Simulation summary

* cubic diamond (carbon), Sn_{C}–Sn_{C} center: HSE06 (remark: Sn_C–Sn_C(0) may not be converged) binding energy (positive if they attract) (Sn_C(0) + Sn_C(0) → Sn_C–Sn_C(0)) -4.51 eV
* (110) monoclinic La2O(CN2)2 surface (space group C2/c, no. 15), top layer N, then C, from the bulk band edges: HSE06 electron affinity 1.9 eV